Computed values

The point defect $\mathrm{Ti_{Bi}}$ (site 2 of 2) in monoclinic barium bismuthate [#12] (substituted fraction x = 1/6) was studied in DFT-PBEsol, where its substitution energy E$_{sub}$ equals -5.85 eV. Sc$_4$P$_3$Te [#194] was studied in hybrid DFT (HSE06), where its elastic stiffness c33 equals 161.2 GPa, its elastic stiffness c44 equals 76.81 GPa and its polycrystalline Poisson's ratio ν (Hill average) equals 0.222. Within SG4, the (110) surface of Rh3Cu7 [C2/m] (14.1 Å film) is found to have a density of states within about 0.2 eV of the Fermi energy of 1.038 states/eV per atom. In$_3$AlAs$_2$Sb$_2$ [#25] was studied in B1WC, where its computed largest energy gap near the Fermi level equals 0.496 eV and its computed energy gap between occupied and unoccupied states equals 0.496 eV. Within PET-MAD-S 1.6 (machine-learned potential), Sr$_2$Pt$_2$InSn$_3$ [#1] is found to have an atomic volume of 25.1 Å3/atom. Within DFT (r2SCAN), Sc$_2$TaC$_2$ [#15] is found to have a bulk modulus of 149 GPa. The point defect $\mathrm{Nb_{W}}^{×}$ (site 1 of 2) in NbWS$_4$ [#160] (36-atom cell, μ$_i$ = μ$_i$(pure element)) was studied in SevenNet-0 (machine-learned potential) (remark: doubtful: it includes the strain energy of another functional's geometry), where its E$_{form}$ equals -0.46 eV. Mg$_4$As$_3$P$_5$ [#1] was studied in MACE-MPA-0 (machine-learned potential), where its shear sound speed (polycrystalline) equals 2.465 km s⁻¹ and its θ$_D$ from elastic constants equals 283.9 K. The point defect $\mathrm{Si_{Al}}$ in Zr$_6$RhAl$_2$ [#189] (substituted fraction x = 1/6) was studied in DFT (r2SCAN), where its lattice parameter a equals 7.964 Å, its lattice constant c equals 3.369 Å, its average distance from the dopant site to its 11 nearest neighbors equals 3.010 Å and its volumetric strain based on volume per atom equals -0.683 %. Within r2SCAN+rVV10, a (010)-oriented FeAsSe surface [#14] (8.7 Å slab) is found to have a surface formation energy of 1.39 J/m2. The (001) surface of AgCuF3 [Pnma] (11.0 Å film) was studied in DFT-PBEsol, where its surface formation energy equals 0.29 J/m2. a (110)-oriented TaV$_2$Fe$_3$ surface [#123] (9.9 Å slab) was studied in DFT (r2SCAN), where its workfunction equals 4.67 eV. The point defect $\mathrm{Ag_{i}}^{×}$ in Au$_8$AgIn$_2$ [#71] (supercell of 33 atoms) was studied in DFT (r2SCAN), where its density of states within about 0.4 eV of the Fermi energy equals 0.298 states/eV per atom. The point defect $\mathrm{V_{Sc}}^{×}$ (site 1 of 2) in Y$_2$Sc$_3$In$_3$N$_8$ [#35] (supercell of 32 atoms) was studied in DFT (LDA) (remark: doubtful: the moment doesn't fit the electron count, so bands are partly filled on this k-mesh), where its net μ$_{spin}$ per cell equals 1.51 Bohr magnetons and its largest atomic spin magnetic moment equals 0.326 Bohr magnetons. Within HSE12, the (001) surface of Pd8AuZn2 [C2/m] (17.8 Å film) is found to have a density of states within about 0.2 eV of the Fermi energy of 0.331 states/eV per atom. CaMgS2 [Pmmn] was studied in PET-OMat-S (machine-learned potential), where its atomic volume equals 21.8 Å3/atom. Within DFT (r2SCAN), a sheet of Zr2S3Se is found to have a computed largest energy gap near the Fermi level of 1.226 eV and a computed energy gap between occupied and unoccupied states of 1.226 eV. The point defect $\mathrm{Mn_{Ru}}$ in SrRuNiO$_6$ [#149] (x_Mn = 12.5%) was studied in DFT-PBEsol, where its density of states within about 0.4 eV of the Fermi energy equals 0.483 states/eV per atom, its spin polarisation of the electronic states near the Fermi level equals 35.97 %, its net μ$_{spin}$ per cell equals 14.85 Bohr magnetons and its largest atomic spin magnetic moment equals 1.649 Bohr magnetons. The point defect $\mathrm{O_{N}}$ (site 1 of 4) in ScIn$_7$N$_8$ [#12] (substituted fraction x = 1/16) was studied in MACE-MPA-0 (machine-learned potential), where its substitution energy E$_{sub}$ equals -3.14 eV. a (010)-oriented VFe$_2$Pd$_6$ surface [#69] (11.2 Å slab) was studied in DFT-PBEsol (remark: doubtful), where its net magnetic moment μ equals 0.64 μB/atom. A sheet of SiTe2 was studied in DFT-PBEsol, where its computed largest energy gap near the Fermi level equals 1.115 eV and its computed energy gap between occupied and unoccupied states equals 1.115 eV. a (010)-oriented Ag$_4$Al$_3$ surface [#8] (5.9 Å slab) was studied in DFT (r2SCAN), where its workfunction equals 4.15 eV. a (110)-oriented MnP-type platinum monogermanide surface [#62] (6.2 Å slab) was studied in DFT-PBEsol, where its density of states within about 0.2 eV of the Fermi energy equals 0.386 states/eV per atom. Within hybrid DFT (HSE06), a (110)-oriented Co$_3$Pt$_5$ surface [#123] (7.6 Å slab) (remark: doubtful: it includes the strain energy of another functional's geometry) is found to have a surface formation energy of 1.99 J/m2. CoPt3Ni4 [P4/mmm] was studied in DFT-PBEsol, where its formation energy equals -0.04 eV/atom. Within DFT-PBEsol, the point defect $\mathrm{Ag_{i}}^{×}$ in ZrPdSi [#62] (24-atom cell, μ$_i$ = μ$_i$(pure element)) is found to have an E$_{form}$ of 6.09 eV. Cu4BeZnGe2Se6Te2 [Pm] was studied in DFT (r2SCAN), where its mixing enthalpy with respect to Cm Cu$_2$ZnGeSe$_3$Te and Cm Cu$_2$BeGeSe$_3$Te equals 4.424 meV per atom. A neutral Hf vacancy (site 2 of 3) in Sc3Hf5N8 [R-3m] (32-atom cell) was studied in DFT (LDA), where its density of states within about 0.4 eV of the Fermi energy equals 0.204 states/eV per atom. a (11$\bar{2}$0)-oriented CsRhSe$_2$ surface [#164] (7.7 Å slab) was studied in r2SCAN+D3(BJ)-ATM, where its CBM depth below vacuum equals 2.57 eV. Within HSE12, Ru$_4$NiAl$_5$ [#12] is found to have a computed energy gap of 0.00 eV. Within hybrid DFT (HSE06), Ru$_5$Pt$_2$ [#71] (remark: doubtful: it includes the strain energy of another functional's geometry) is found to have a formation energy of 0.06 eV/atom. a (100)-oriented SrCuGa$_2$Al surface [#119] (10.5 Å slab) was studied in hybrid DFT (HSE06) (remark: doubtful: it includes the strain energy of another functional's geometry), where its surface formation energy equals 1.04 J/m2.